DFT results

| formula | system | functional | remark | indium-115 isotropic HFC constant [MHz] | axial hyperfine parameter b for indium-115 (with A∥ = a + 2b) [MHz] |
|---|---|---|---|---|---|
| c-indium oxide | (Mo(In) + Fᵢ) complex, charge +1, spin 1/2, on the In site with 6 O at a mean 2.19 Å, about C1 symmetry, nucleus: In with 6 O at 2.16 to 2.25 Å, 3.42 Å from the atom with the most spin | PBEsol on HSE06 geometries | the isotropic part lacks core polarization | 294 | 2.52 |